1. monoclinic InSeS [C2/m]: PET-MAD-S 1.6+D3(BJ) (machine-learned potential) shear modulus (Hill average) 23.91 GPa, Young's modulus (Hill average) 61.15 GPa, Poisson's ratio (Hill average) 0.279
2. Mg2CdSnO4 [Imm2]: SevenNet-0 (machine-learned potential) (remark: without LO-TO splitting) highest zone-center phonon 549 cm⁻¹
3. monoclinic indium(II) selenide [C2/m], -0.5% (100) biaxial strain: rVV10 (remark: doubtful: it relaxed to a cell whose proportions differ from the given one's by over 8%) volume 27.7 Å³ per atom
4. Tl2MgCl2I2 [I4/mmm], at 1.5 GPa: MACE-MPA-0 (machine-learned potential) shear modulus (Hill average) 10.39 GPa, Young's modulus (Hill average) 27.90 GPa, elastic constant C11 49.31 GPa, elastic constant C12 25.71 GPa, elastic constant C13 17.35 GPa, elastic constant C33 47.13 GPa